First-principles data

At the GGA-PBEsol level, the (110) surface of SrMg2Y in P4/mmm (5.6 Å film) shows a work function of 2.82 eV.
At the HSE06 hybrid DFT level, a neutral O interstitial in ZnIn2TiO6 in R3 (40-atom cell) shows a largest shift of a host atom of 0.577 Å.
According to HSE06 hybrid DFT, a (001)-oriented Al2V2O7 surface in C2/c, no. 15 (9.7 Å slab) has a magnetic moment of 0.18 μB/atom.
At the HSE06 hybrid DFT level, a neutral Sc-on-In antisite defect (ScIn) in Sc2InN3 in Pmmm, no. 47 (48-atom supercell) shows a computed widest gap near the Fermi level of 1.851 eV and a computed gap between filled and empty levels of 1.851 eV.
At the GGA-PBEsol level, Bi at the Pb position (BiPb) in SrPbSe2 in P4/mmm, no. 123 (1 in every 8 substituted) shows a computed gap between filled and empty levels of 0.000 eV.
According to MACE-MPA-0 (machine-learned potential), Pb4Sn2S2Te3Se in Amm2, no. 38 (remark: doubtful: the cell and its end members may not have kept one structure) has an energy of mixing from Pb2SnSSe2 and Pb2SnSTe2 in the I4/mmm structure of 8.272 meV/atom.
At the HSE06 hybrid DFT level, RbNaLiAsCl6 in R3, no. 146 (remark: doubtful) shows a hole mass (harmonic mean over directions) of 5.746 m_e.
According to PBEsol+D3(BJ), a (11-20)-oriented Al2PAs surface in P-6m2, no. 187 (10.9 Å slab) (remark: doubtful) has a density of states within about 0.2 eV of the Fermi level of 0.280 states/eV per atom.
At the HSE06 hybrid DFT level, cryolite-type Na3ScF6 shows a computed widest gap near the Fermi level of 9.322 eV and a computed gap between filled and empty levels of 9.322 eV.
At the PBEsol+DMFT level, a neutral Si-on-B antisite defect (SiB) in LaMn2BSi2 in P4/mmm, no. 123 (24-atom supercell) shows a largest lasting moment of a d shell in the paramagnet of 0.838 μB and a largest instantaneous moment of a d shell of 2.008 μB.
According to BLYP, Co at the Ni position (CoNi) (next to 3 Ge) in La2Ni2GeSi in P-6m2, no. 187 (1 in every 8 substituted) (remark: doubtful: it includes the strain energy of another functional's geometry) has a substitution energy of 0.56 eV.
At the PBEsol+D3(BJ) level, neutral interstitial B (B_i) in SiO2 in P1, no. 1 (24-atom supercell) shows a net spin moment of the cell of 1 μB and a largest spin moment on one atom of 0.340 μB.